compound & symmetry & system & theory & remark & result & experiment \\
\hline
ScYBN$_3$ & Pm & - & r²SCAN & - & average distance from the B site to the atoms in its nearest-neighbour shell 2.074 Å & - \\
ScNi & Pm$\bar{3}$m & +3% biaxial strain in the (001) plane, other dimensions held & LDA & without LO-TO splitting & ω$_{max}$(Γ) 173 1/cm & - \\
orthorhombic potassium niobate & - & +2.25% shear strain between [100] and [010] & rSCAN & - & strain energy E$_s$ 1.839 meV atom⁻¹; shear stress 2.142 GPa & - \\
Fe3CoS2Se2 & Pm & -1% uniaxial strain along [100] & PET-OMat-S (machine-learned potential) & - & strain energy E$_s$ 0.722 meV atom⁻¹; uniaxial tensile stress (negative in compression) -1.785 GPa & - \\
NiPtCo & P3m1 & - & r2SCAN+rVV10 & doubtful: it includes the strain energy of another functional's geometry & ΔE$_f$ -0.01 eV per atom & - \\
Sb2PAs & R3m & - & SevenNet-l3i5 (machine-learned potential) & - & cell volume per atom 31.4 Å3/atom & - \\
thorium dioxide (ThO$_2$) & I4$_1$/amd & - & r²SCAN & - & frequency of the lowest Γ-point optical mode (negative values denote imaginary frequencies) 96.63 1/cm; orientationally averaged electronic relative permittivity ε$_r$,∞ 3.600; directionally averaged long-wavelength refractive index 1.897; extraordinary minus ordinary refractive index 0.058 & ThO2 (Fm-3m): electronic permittivity = 4.3 (square of refractive index above lattice frequencies); ThO2 (thorianite, Fm-3m): refractive index = 2.2 (at 589 nm) \\
MoSi$_3$C$_4$ & P3m1 & - & r²SCAN & - & calculated density 4.331 g cm⁻³; average nearest-neighbour interatomic distance 1.910 Å; cell parameter a 3.095 Å; unit-cell edge length c 21.10 Å; average Mo-site bond length (4 nearest neighbors) 2.033 Å & - \\
Al$_2$PAs & R3m & - & PET-OMat-S (machine-learned potential) & - & single-crystal elastic constant C44 37.43 GPa; Voigt-Reuss-Hill Poisson ratio ν$_{VRH}$ 0.259; calculated Vickers hardness (empirical relation) 6.403 GPa; longitudinal wave speed c$_L$ in a polycrystal 6.594 km s⁻¹; polycrystalline shear wave velocity 3.763 km s⁻¹; θ$_D$^el 443.2 K & - \\
SnNi$_2$Mo & Fm$\bar{3}$m & +0.5% biaxial strain in the (001) plane & GGA-PBE & - & electronic density of states near the Fermi level (within about 0.2 eV) 1.003 states/eV per atom; mean Fermi velocity ⟨v$_F$⟩ 2.327 10⁵ m/s; spin polarisation near the Fermi level 36.93 %; maximum site-projected spin moment 0.844 μB & - \\
Cr$_8$LiO$_{13}$ & R$\bar{3}$ & - & PBE+U & - & cell parameter a 7.817 Å; unit-cell edge length c 13.87 Å & - \\
SnGeSi$_2$O$_8$ & P2/m & +2.4% biaxial strain in the (001) plane, other dimensions held & MACE-MPA-0+D3(BJ) (machine-learned potential) & - & strain energy E$_s$ 18.61 meV atom⁻¹; ⟨σ$_∥$⟩ (tension positive) 12.63 GPa & - \\